{"formula": "Hf₂ZrPtSe₇Te", "sg": "#6", "xc": "rVV10", "calculated band gap [eV]": 0.00}